First-principles data

compound & case & functional & remark & harmonic wavenumber (intensity-weighted mean) [cm-1] \\
\hline
low-cristobalite SiO2(101) (single-silanol coverage: 4.9 nm⁻²) & band of the Si-O stretch of OH bonded to Si (mixed with the motion of the slab's own bonds; 4 modes per cell) at the reacting site after the step In-O-H* + HfCl4 → In-O-HfCl3* + HCl (earlier: InMe3 binds at O-H and loses Me as CH4, then H2O replaces the grafted group's Me with OH, releasing CH4 (twice)), cell covering 1.6 square nanometres & PBEsol & such values missed their lab check in r2SCAN+rVV10; another conformer than in r2SCAN+rVV10; the product may have lower forms & 957 \\